DFT results

DFT-PBEsol gives LiRu₇Rh₄ (P-6m2) an elastic shear modulus of 122 GPa and a Young's modulus (Y) of 314 GPa. DFT (r2SCAN) gives Mg₂Si₂C₂O₃ (P-3m1) a total magnetic moment per atom of 0.00 μB/atom. r²SCANh predicts that Sr3W2O9 (C2/c) has a high-frequency dielectric constant of 4.11, a minimum optical phonon frequency at q = 0 of 32 cm⁻¹ and a frequency of the highest optical mode at the Γ point (LO–TO splitting included) of 916 cm⁻¹. DFT (r2SCAN) predicts that CoNi₂Pt (P4/mmm) has a total magnetic moment per atom of 1.01 μB/atom. DFT (r2SCAN) predicts that TaON (P2₁/c) has a bulk modulus of 221 GPa. DFT (r2SCAN) predicts that Mg₂GaAlO₅ (Cc) has a ρ_calc of 4.14 g/cm³ and a cohesive energy of 5.43 eV atom⁻¹. DFT (r2SCAN) predicts that CuAl₂Si₂As₅ (C2) has an atomic volume of 21.4 A^3/atom. HSE06, with r²SCAN's spin-orbit correction gives MoO₃ (P2₁) (wavelength: 355, thickness: 2000, diameter: 50, bias: 3, gap: HSE06, bands: semilocal) a calculated bandgap of the photodiode absorber of 2.81 eV.